At the PBEsol ΔSCF on r²SCAN+rVV10 geometries level, a Mo atom (bonded to 6 F, and to O of the surface) of intact adsorbed MoF6 on pristine (010) facet of β-phase Ga$_2$O$_3$ (surface concentration Γ = 0.73 nm⁻²) (remark: its lab check passed, but had no case like this; the surface is metastable, as it has a lower form; partly dissociated, with a bond stretched by over 18%; its calibration, in a metal, may not carry over; at best metastable, as a reacted form is lower; a bond of the surface opens; less sure, as electrons probably drifted into a level that the hole pulls down; functionals disagree widely; less sure for a transition metal in a compound) shows a Mo 3d5/2 binding energy (referenced to the vacuum level of the adsorbate-free surface, calibrated to one measured line) of 239.19 eV.